Calculated properties

Compound	Symmetry	Case	Functional	Remark	Result
amorphous Al2O3 with 7.2×10¹⁴ OH/cm²	-	reaction O-H* + CoCp(CO)2 → O-Co(CO)2* + CpH (CoCp(CO)2 = dicarbonyl(cyclopentadienyl)cobalt), 1.11 nm² of surface per supercell	HSE06-D3(BJ)//r2SCAN+rVV10	not checked against measurements; one patch of a glass that a learned potential made; the slab has a lower form	ΔE, separated reactants → adsorbed products -0.08 eV; ΔE, separated reactants → separated products 0.16 eV; ΔE_des (gaseous product) 0.24 eV
amorphous Si3N4 with 4.3 NH2 and 4.3 NH per nm²	-	(diethylamino)trimethylsilane adsorbed, 1.16 nm² cell	optB88-vdW//r2SCAN+rVV10	not checked against measurements; one patch of a glass that a learned potential made; the slab has a lower form	molecular adsorption energy (negative if bound) -0.99 eV
Ru(0001) with one Ru atom 2.1 Å below the surface replaced by Si	-	-	RPBE on rescaled rev-vdW-DF2 geometries	the same calculation in rev-vdW-DF2 missed its lab check on pure metals	Si_Ru defect formation energy with chemical potentials from solid Si and solid Ru -0.66 eV; segregation energy relative to the equivalent site 4.2 Å below the surface (negative if this site is favored) -0.32 eV
dissociative attachment (e + SrI → Sr + I⁻, gas phase)	-	-	ωB97M-V//ωB97X-D3(BJ)	not checked against measurements; the neutral has a lower form	thermodynamic threshold (T = 0 K) -0.22 eV
(30-32) twin interface in MoP (WC type)	-	-	RPBE	not checked against measurements	σ_GB (grain boundary energy) 1.475 J/m²
bare (110) face of tungsten	-	MoO2Cl2 adsorbed on a full inhibitor layer of (dimethylamino)trimethylsilane (bound by SiMe3(NMe2) → SiC5H14N* + ½ H2; 2.0 per nm²), less one molecule per cell,, 1.48 nm² of surface per supercell	optB88-vdW//r2SCAN+rVV10	not checked against measurements; the adsorbed precursor has a lower state, perhaps behind a barrier	molecular adsorption energy (negative if bound) -4.66 eV
InGaZnO4	P2/m	interstitial H next to interstitial O, with its cations ordered, in its lowest form at each charge	DD-r2SCAN	not checked against measurements	charge-state +1 relaxation volume, Fermi level pinned to the valence band edge 15.0 Å3; ΔV_rel (q = +1, E_F = E_C) 18.7 Å3; sensitivity of the defect formation energy to biaxial tensile strain in the (001) plane, charge state +1, electron chemical potential at the VBM -3 meV/%; dE_f/dε (uniaxial stress ∥ [100], tensile ε > 0, q = +1, E_F = E_VBM) -43 meV/%
gas-phase dissociative attachment (e + SiH(NH2) → NH2 + SiH⁻)	-	-	ωB97M-V//ωB97X-D3(BJ)	not checked against measurements	thermodynamic threshold (T = 0 K) 3.45 eV
4H-SiC	-	Si-site As complexed with a C vacancy, most stable geometry for each charge state	HSE06 hybrid DFT	not checked against measurements	(0/-) level relative to the valence band maximum 2.42 eV; pressure coefficient of the (0/-1) transition level relative to the valence band maximum 0 meV/GPa; ∂(E_CBM − ε(0/-1))/∂P 3 meV/GPa
isolated slab with 6 metal-atom layers built from bulk ferroelectric Pca21 ZrO2 in the (001) orientation	-	1 O²⁻ relocated to the positive face from the negative face for every 53 Å², 1 by 2 surface cell, polar direction parallel to c	one-shot HSE06 on r2SCAN+rVV10 orbitals and geometries	this method missed its lab check; the k-mesh can miss a band edge	ionisation energy I from bulk E_v at the surface with positive bound charge 8.14 eV; ionisation potential from the bulk valence band maximum at the negatively polarised face 8.74 eV
Si(nPr)Cl3 adsorbed on amorphous HfO2 with 6.7 OH per nm²	-	adsorbed without dissociation, 0.84/nm²	RPBE-D3//r2SCAN+rVV10	not checked against measurements; one small patch, and a learned potential made the glass; at best metastable, as a reacted form is lower in r2SCAN+rVV10	adsorption energy, negative when adsorption is favourable -0.96 eV
(2×1)-reconstructed Si0.5Ge0.5(100) surface with each dimer atom terminated by one hydrogen atom	-	etch step (*Ge)(*Si)SiF2 + HF(g) → (*Ge)SiF3 + *SiH (HF breaking the Si-Si back bond; once the site has reacted with 1 HF), at the Si that starts bonded to F at 1.60, F at 1.61, Si at 2.35 and Ge at 2.39 Å, whose 2.35 Å bond breaks, 1.22 nm² cell	RPBE//r2SCAN+rVV10	r2SCAN+rVV10 missed its lab check on barriers; one random arrangement of the alloy	E_a (from the adsorbed state) 1.53 eV; TS energy relative to isolated reactants 1.54 eV; reverse barrier height 2.35 eV